formula, system, method, remark, thermodynamic charge transition level ε(0/-1) referenced to the Si0.5Ge0.5 valence band maximum [eV]
a Ge dangling bond (backed by two Si and one Ge) with B in place of the Ge near the interface of SiO2 on relaxed Si0.5Ge0.5(001), 0.9 Å into the Si0.5Ge0.5 from interface 1, HISS, one site in one model; the same calculation in HSE06 missed its lab check, 0.76